| Compound | Symmetry | System | Method | Ionization potential [eV] |
|---|---|---|---|---|
| cesium borohydride(110) surface | F-43m | 12.8 Å slab | HISS | 7.59 |
| alpha-UO3 | P-3m1 | (10-10) surface, 13.0 Å film | DFT (PBEsol) | 7.39 |
| CdHfF6 | - | (001) film, about 8 Å thick, with Br for the outermost F | optPBE-vdW | 7.83 |
| CuIn2AsS2(100) surface | I-4m2 | 4.1 Å slab | DFT (PBEsol) | 5.05 |
| MnCoO4 | C2/m | sheet, 1 layer thick | r2SCAN meta-GGA | 8.15 |
| SmSeO3Cl(010) surface | Pnma | 3.6 Å slab | HISS | 8.35 |
| Ba2NH | P-3m1 | (11-20) surface, 9.6 Å film | HSE06 hybrid DFT | 2.19 |
| CaZnGe(11-20) surface | P6_3/mmc | 8.5 Å slab | r2SCAN+rVV10 | 3.68 |
| scheelite strontium tungstate(101) surface | - | 9.8 Å slab | HLE16 | 7.41 |
| In4AlPAs4 | I-4m2 | (100) surface, 8.4 Å film | r2SCAN+D3(BJ)-ATM | 5.24 |
| cesium selenide(010) surface | Fdd2 | 4.8 Å slab | DFT (PBEsol) | 2.70 |
| P2WO8 | P-3m1 | sheet, 1 layer thick | HSE06 hybrid DFT | 11.00 |
| ordered Hg0.2Zn0.8Te(11-20) surface | R3m | 6.5 Å slab | DFT (PBEsol) | 5.16 |
| half-Heusler TiIrAs | F-43m | (110) surface, 8.3 Å film | r2SCAN meta-GGA | 4.25 |
| BaAl2Ti2O8(10-11) surface | P-3 | 8.2 Å slab | r2SCAN meta-GGA | 6.78 |
| GaAlP2 | P2/m | (001) surface, 19.4 Å film | DFT-LDA | 4.85 |
| ordered In0.25Al0.75P(010) surface | Cm | 9.8 Å slab | mBEEF | 6.06 |
| KCNS | Pbcm | (010) surface, 9.9 Å film | r2SCAN meta-GGA | 6.20 |
| Ta2W2O11 | R-3m | sheet, 1 layer thick | HISS | 10.79 |
| AgCd2GaSe4(010) surface | Cm | 6.3 Å slab | PBEsol+D3(BJ) | 5.28 |
| GaAl3BAs5(100) surface | Imm2 | 3.9 Å slab | HSE06 hybrid DFT | 5.70 |
| ordered In0.2Ga0.8As(010) surface | Cm | 6.1 Å slab | HSE12s | 5.47 |
| potassium trisulfide(100) surface | Cmc2_1 | 3.6 Å slab | HSE06 hybrid DFT | 5.34 |
| ordered MgS0.5Se0.5(110) surface | I-42d | 8.2 Å slab | PBEsol+D3 | 6.15 |